| formula | symmetry | theory | result |
|---|---|---|---|
| BaCa4Mg2 | Cmmm | r²SCAN | closest Mg–Mg contact distance 3.00 angstrom; minimum Ca–Mg interatomic distance 3.46 angstrom; minimum Ba–Mg interatomic distance 4.06 angstrom |
| SrPt3Al9 | R32 | r²SCAN | minimum Pt–Al interatomic distance 2.41 angstrom; minimum Sr–Al interatomic distance 3.13 angstrom |